* Sn2TiS6, two-dimensional structure: HSE03 ionization potential 6.92 eV
* TlGaTe2 (thallium gallium ditelluride), two-dimensional structure, +1.5% uniaxial strain in its plane, at right angles to a shortest lattice vector, other dimensions held: revPBE (remark: doubtful) ionization potential 4.63 eV
* GaTe (gallium monotelluride), two-dimensional structure, +1.5% uniaxial strain in its plane, at right angles to a shortest lattice vector: PBE ionization potential 5.28 eV
* Bi2AsSb3Se4Te5, sheet, +2.4% uniaxial strain along a shortest lattice vector: HSE06@PBE (remark: doubtful) ionization potential 5.20 eV
* NbSeSI2, two-dimensional structure: PBE ionization potential 5.13 eV
* SnSSe, two-dimensional structure: PBEsol (remark: doubtful) ionization potential 6.31 eV
* Ge3Si3P4As2, two-dimensional structure, +2% biaxial strain in its plane: PBEsol (remark: doubtful) ionization potential 5.62 eV
* InSe (indium(II) selenide), two-dimensional structure, +4% uniaxial strain along a shortest lattice vector, other dimensions held: PBE ionization potential 5.45 eV
* Sn2SSe, two-dimensional structure: PBE (remark: doubtful) ionization potential 4.36 eV
* BiSnSbTe4, two-dimensional structure, -1% biaxial strain in its plane: PBEsol ionization potential 4.84 eV
* AsSbS3, two-dimensional structure: WC (remark: doubtful) ionization potential 5.69 eV
* MoW2S4Se2, two-dimensional structure, -3% biaxial strain in its plane: PBEsol (remark: doubtful) ionization potential 5.76 eV
* BiSbTe3, two-dimensional structure: PBE+D4 ionization potential 5.11 eV
* HfSeO, sheet, +1% biaxial strain in its plane: PBEsol (remark: doubtful) ionization potential 3.67 eV
* Sb2STe2, two-dimensional structure, -2.4% biaxial strain in its plane: r2SCAN ionization potential 5.23 eV
* SnSe (tin(II) selenide), two-dimensional structure, -2% biaxial strain in its plane: PBE ionization potential 4.11 eV